Calculations on tetragonal intermetallic LiAg (I4₁/amd) with LAK (remark: doubtful: it includes the strain energy of another functional's geometry) yield a ΔE_mix vs. P63/mmc Li and P63/mmc Ag of -120.7 meV per atom.